{"compound": "non-crystalline InGaZnO₄ formed by cooling at 3 kelvin per picosecond", "system": "Zn atom (bonded to 5 O at 1.96 to 2.30 Å), melt-quench model no. 5, without defects", "method": "r²SCAN with semicore states", "remark": "such values missed their lab check; a learned potential made the glass; the sign means little, as η is near 1", "nuclear quadrupole coupling constant C_Q of ⁶⁷Zn [MHz]": 21.4}